Calculated properties

MnFe₂Au (No. 129) was studied in r2SCAN, where its volume equals 14.2 Å³ per atom. LiMn₂AsTe (No. 129) was studied in r²SCAN+rVV10, where its volume equals 22.1 Å³ per atom. Within r2SCAN, Lu2CoTcO6 (P21/m) is found to have a volume of 11.2 Å³ per atom. Within r²SCAN+rVV10, SnP₂Se₆ (No. 146) is found to have a volume of 26.0 Å³ per atom.